With HSE06 + SOC, we obtain for holes in Sn5SeS4 (C2/m) a Seebeck coefficient at 300 K (doping 1e+18 per cm³) of 93 μV/K, a Seebeck coefficient at 300 K (doping 1e+19 per cm³) of 216 μV/K and a Seebeck coefficient at 300 K (doping 1e+20 per cm³) of 66 μV/K.